Relaxed structures from a DFT study of the reaction Mo(N(CH3)2)4* → Mo(N(CH3)2)3* + N(CH3)2* on Mo(321) precovered with 10.8 O per nm²

They can include metastable forms and reference structures, such as a clean host or a free molecule. Learned potentials proposed many of the starting structures, and made any amorphous part.

A slab (Mo99O18), relaxed in rev-vdW-DF2 with the first 45 atoms held:
117
Lattice="13.6343 0 0 -5.9991 12.2436 0 0 0 27.5" pbc="T T F"
Mo 0 0 6
Mo 2.363 1.36 6
Mo 4.727 2.721 6
Mo 7.09 4.081 6
Mo 9.453 5.442 6
Mo -1.818 6.802 6
Mo 0.545 8.162 6
Mo 2.909 9.523 6
Mo 5.272 10.883 6
Mo 9.271 0.292 6.842
Mo 11.635 1.652 6.842
Mo 0.364 3.012 6.842
Mo 2.727 4.373 6.842
Mo 5.09 5.733 6.842
Mo 7.453 7.094 6.842
Mo -3.818 8.454 6.842
Mo -1.454 9.814 6.842
Mo 0.909 11.175 6.842
Mo 4.908 0.583 7.683
Mo 7.272 1.943 7.683
Mo 9.635 3.304 7.683
Mo -1.636 4.664 7.683
Mo 0.727 6.025 7.683
Mo 3.09 7.385 7.683
Mo 5.454 8.745 7.683
Mo 7.817 10.106 7.683
Mo -3.454 11.466 7.683
Mo 0.545 0.874 8.525
Mo 2.909 2.235 8.525
Mo 5.272 3.595 8.525
Mo 7.635 4.956 8.525
Mo 9.998 6.316 8.525
Mo -1.272 7.676 8.525
Mo 1.091 9.037 8.525
Mo 3.454 10.397 8.525
Mo 5.817 11.758 8.525
Mo 9.817 1.166 9.366
Mo 12.18 2.526 9.366
Mo 0.909 3.887 9.366
Mo 3.272 5.247 9.366
Mo 5.636 6.608 9.366
Mo 7.999 7.968 9.366
Mo -3.272 9.328 9.366
Mo -0.909 10.689 9.366
Mo 1.454 12.049 9.366
Mo 3.099 0.106 10.181
Mo 5.459 1.466 10.182
Mo 7.824 2.822 10.206
Mo 10.179 4.194 10.213
Mo -1.088 5.556 10.19
Mo 1.258 6.901 10.204
Mo 3.63 8.254 10.196
Mo 5.992 9.618 10.196
Mo -5.265 10.978 10.187
Mo -3.09 7.212 11.047
Mo 12.377 0.387 11.07
Mo 1.113 1.766 11.063
Mo 3.455 3.133 11.08
Mo 5.822 4.484 11.079
Mo 8.181 5.844 11.074
Mo -0.716 8.575 11.057
Mo 1.647 9.922 11.06
Mo 4.006 11.278 11.072
Mo 10.371 2.038 11.925
Mo -0.91 3.403 11.891
Mo 1.405 4.774 11.918
Mo 3.786 6.106 11.947
Mo 6.164 7.472 11.936
Mo 8.532 8.844 11.912
Mo -2.718 10.214 11.917
Mo -0.36 11.588 11.905
Mo 7.981 0.682 11.956
Mo 3.678 1.032 12.729
Mo 6.047 2.414 12.737
Mo 10.806 5.128 12.692
Mo 1.816 7.857 12.733
Mo 6.576 10.477 12.741
Mo -4.692 11.879 12.702
Mo 8.411 3.722 12.759
Mo -0.614 6.519 12.771
Mo 4.202 9.125 12.759
Mo 12.845 1.168 13.564
Mo 1.488 2.488 13.597
Mo 8.648 6.695 13.632
Mo -2.67 8.135 13.576
Mo 3.752 3.965 13.659
Mo 6.177 5.37 13.654
Mo -0.31 9.434 13.662
Mo 2.036 10.78 13.654
Mo 4.394 12.117 13.652
Mo -0.41 4.074 14.23
O 9.592 4.641 14.244
O 5.246 10.133 14.241
O 7.662 11.485 14.242
Mo 5.866 0.108 14.347
O 2.398 0.572 14.283
O 4.806 1.885 14.293
O 7.111 3.301 14.261
Mo 1.587 5.588 14.292
O 0.516 7.476 14.303
O 2.892 8.73 14.268
Mo 10.718 2.81 14.371
Mo -2.587 10.973 14.388
Mo 8.714 9.618 14.463
Mo 8.247 1.459 14.559
Mo 3.96 6.854 14.555
Mo 6.337 8.213 14.585
O 11.472 1.038 14.991
O 7.213 6.47 15.048
O 9.6 7.898 15.012
O 4.721 5.074 15.06
O -1.776 9.306 15.052
O 0.596 10.67 15.079
O 2.988 11.919 15.077
O 9.317 2.382 15.744
O 7.435 9.24 15.797
O 4.938 7.767 15.864
